Simulation summary

Task: estimate the r²SCAN result for GeSnY2 [#38] (m/n superlattice, m = 1, n = 1).
Answer: average bond length from Sn to its 9 closest atoms 3.079 Å